Calculated properties

Sc4CON2 (I4/mmm)
functional: r²SCAN
bulk elastic modulus: 195 GPa

HfTe₅ (Cmcm, no. 63)
functional: r2SCAN+rVV10
C44: 1.8 GPa
C55: 35.8 GPa
C66: 6.4 GPa

CsSb₂F₇ (C2/c, no. 15)
functional: r2SCAN shifted to the HSE06 gap
long-wavelength limit of the optical refractive index n_∞: 1.62
high-frequency relative permittivity: 2.62
refractive index at 589 nm: 1.64
long-wavelength birefringence: 0.066
optical anisotropy Δn (589 nm): 0.072
Abbe number: 41

BaCa₂Ag₂ (P2₁/m, no. 11)
functional: r²SCAN
Ba 5d partial density of states at the Fermi level per eV per Ba atom: 1.01
Ca 3d partial density of states at the Fermi level per eV per Ca atom: 0.55
Ag 4d partial density of states at the Fermi level per eV per Ag atom: 0.022

Ba₆PtAgIn (P312, no. 149)
functional: r²SCAN
NN Ba–Pt separation: 3.16 Å
NN Ba–Ag separation: 3.35 Å
NN Ba–In separation: 3.55 Å

La5In4Ge (P4/mmm)
functional: r²SCAN
reflectivity at 450 nm: 57 %
reflectivity at 550 nm: 60 %
reflectivity at 633 nm: 59 %
reflectivity at 650 nm: 59 %

Ag₅Al (P6̄2m, no. 189)
functional: r²SCAN
real permittivity ε′ at 633 nm: -23
imaginary part of the dielectric constant at a wavelength of 633 nm: 7.9

BaLa₂TiO₅ (Immm, no. 71)
functional: r2SCAN+U
ratio of bulk to shear moduli (K/G): 2.39
P-wave velocity V_P: 5.58 km/s
transverse speed of sound: 2.89 km/s
mean sound speed: 3.24 km/s
Debye temp.: 385 K
κ_min: 1.0 W/(m K)